Computed values

Calculations on Ti2VAl2 (Amm2) with r2SCAN yield a minimum Ti–V interatomic distance of 2.59 Å and a dNN(Al–Al) of 2.68 Å.

Calculations on TlBrF (Pm) with r2SCAN+rVV10 yield a minimum Tl–F interatomic distance of 2.13 Å and a minimum Tl–Br interatomic distance of 2.60 Å.

With r2SCAN+rVV10, we obtain for Rb2Pb2PaS6 (C2/m) a minimum Pa–S interatomic distance of 2.65 Å, a minimum Pb–S interatomic distance of 2.87 Å and a minimum Rb–S interatomic distance of 3.31 Å.

Calculations on Y4Ru2Pd (R-3m) with r2SCAN yield a minimum Y–Ru interatomic distance of 2.91 Å and a minimum Y–Pd interatomic distance of 2.98 Å.

Calculations on Ti3Br7Cl (Cm) with r2SCAN+U+rVV10 yield a minimum Ti–Cl interatomic distance of 2.53 Å and a minimum Ti–Br interatomic distance of 2.55 Å.

Calculations on ScPdAgIn (F-43m) with r2SCAN yield a minimum Pd–In interatomic distance of 2.87 Å, a minimum Sc–Ag interatomic distance of 2.87 Å and a minimum Sc–Pd interatomic distance of 2.87 Å.

With r2SCAN+U+rVV10, we obtain for CsErMnCl6 (P312) a minimum Mn–Cl interatomic distance of 2.55 Å, a minimum Er–Cl interatomic distance of 2.61 Å and a minimum Cs–Cl interatomic distance of 3.43 Å.

With r2SCAN, we obtain for Cs3Y3PuO8 (R-3m) a minimum Pu–O interatomic distance of 2.25 Å, a minimum Y–O interatomic distance of 2.31 Å and a minimum Cs–O interatomic distance of 3.11 Å.

With r2SCAN, we obtain for TaV2Ga (P4/mmm) a minimum V–Ga interatomic distance of 2.70 Å and a minimum Ta–V interatomic distance of 2.72 Å.

Calculations on LiIn2VCl6 (R-3m) with r2SCAN+U yield a minimum V–Cl interatomic distance of 2.39 Å, a minimum Li–Cl interatomic distance of 2.54 Å and a minimum In–Cl interatomic distance of 3.40 Å.

Calculations on Mg4HfPt15 (P4/mmm) with r2SCAN yield a minimum Mg–Pt interatomic distance of 2.76 Å, a dNN(Pt–Pt) of 2.77 Å and a minimum Hf–Pt interatomic distance of 2.79 Å.

Calculations on Y4GaAl (C2/c) with r2SCAN yield a minimum Y–Ga interatomic distance of 3.00 Å and a minimum Y–Al interatomic distance of 3.14 Å.

With r2SCAN, we obtain for ThB6 (Pm-3m) a dNN(B–B) of 1.62 Å and a minimum Th–B interatomic distance of 3.02 Å.

Calculations on Sc2ZrPd (P4/mmm) with r2SCAN yield a minimum Sc–Pd interatomic distance of 2.84 Å and a minimum Sc–Zr interatomic distance of 3.20 Å.

With r2SCAN+rVV10, we obtain for MnNb3Se8 (P-6m2) a minimum Mn–Se interatomic distance of 2.48 Å and a minimum Nb–Se interatomic distance of 2.61 Å.

With r2SCAN, we obtain for VNi2Rh6 (C2/m) a minimum V–Rh interatomic distance of 2.54 Å, a minimum Ni–Rh interatomic distance of 2.57 Å and a dNN(Rh–Rh) of 2.61 Å.

Calculations on ScHf5N6 (C2/m) with r2SCAN yield a minimum Hf–N interatomic distance of 2.25 Å and a minimum Sc–N interatomic distance of 2.25 Å.

With r2SCAN+rVV10, we obtain for K2PuZrTe4 (P2/m) a minimum Zr–Te interatomic distance of 2.97 Å, a minimum Pu–Te interatomic distance of 3.13 Å and a minimum K–Te interatomic distance of 3.40 Å.

Calculations on TaWB2 (Pmc21) with r2SCAN yield a dNN(B–B) of 1.87 Å, a minimum W–B interatomic distance of 2.34 Å and a minimum Ta–B interatomic distance of 2.35 Å.

Calculations on LiNpBr4 (Imma) with r2SCAN+rVV10 yield a minimum Li–Br interatomic distance of 2.70 Å and a minimum Np–Br interatomic distance of 2.85 Å.

With r2SCAN, we obtain for Y2Pd7Al12 (P-6) a minimum Pd–Al interatomic distance of 2.49 Å, a minimum Y–Pd interatomic distance of 3.16 Å and a minimum Y–Al interatomic distance of 3.18 Å.

Calculations on Hf3Nb2Ga3 (P63/mcm) with r2SCAN yield a dNN(Nb–Nb) of 2.72 Å and a minimum Hf–Ga interatomic distance of 2.74 Å.

With r2SCAN, we obtain for half-Heusler HfIrAs (F-43m) a minimum Hf–Ir interatomic distance of 2.64 Å and a minimum Ir–As interatomic distance of 2.64 Å.

Calculations on C20H15BrN2OS (P-1) with r2SCAN+rVV10 yield a minimum H–N interatomic distance of 1.03 Å, a minimum C–H interatomic distance of 1.08 Å, a minimum C–O interatomic distance of 1.22 Å, a minimum C–N interatomic distance of 1.35 Å, a dNN(C–C) of 1.39 Å and a minimum C–S interatomic distance of 1.67 Å.

With r2SCAN+rVV10, we obtain for C4H4CdN10 (Pbcn) a minimum N–H interatomic distance of 1.01 Å, a dNN(N–N) of 1.29 Å, a minimum C–N interatomic distance of 1.34 Å and a minimum Cd–N interatomic distance of 2.28 Å.

With r2SCAN, we obtain for NiRh3B2 (C2/m) a minimum Ni–B interatomic distance of 2.06 Å and a minimum Rh–B interatomic distance of 2.11 Å.

With r2SCAN, we obtain for Y3Rh4Zn (P4/mmm) a dNN(Rh–Rh) of 2.71 Å, a minimum Rh–Zn interatomic distance of 2.72 Å and a minimum Y–Rh interatomic distance of 2.90 Å.

With r2SCAN+rVV10, we obtain for RbKTe2 (P-62m) a dNN(Te–Te) of 2.78 Å, a minimum Rb–Te interatomic distance of 3.60 Å and a minimum K–Te interatomic distance of 3.64 Å.

With r2SCAN, we obtain for Ca3LaZn4 (P4/mmm) a minimum Ca–Zn interatomic distance of 3.18 Å and a minimum La–Zn interatomic distance of 3.18 Å.

With r2SCAN+rVV10, we obtain for Ba2CaSn2Sb4 (C2/m) a minimum Sn–Sb interatomic distance of 2.93 Å, a minimum Ca–Sb interatomic distance of 3.24 Å and a minimum Ba–Sb interatomic distance of 3.52 Å.

Calculations on CaGa2SiN4 (I-42m) with r2SCAN yield a minimum Si–N interatomic distance of 1.74 Å, a minimum Ga–N interatomic distance of 1.99 Å and a minimum Ca–N interatomic distance of 2.30 Å.

Calculations on Mo3Al4Ge2 (C2) with r2SCAN yield a minimum Mo–Ge interatomic distance of 2.60 Å, a minimum Mo–Al interatomic distance of 2.61 Å, a dNN(Al–Al) of 2.62 Å and a minimum Al–Ge interatomic distance of 2.62 Å.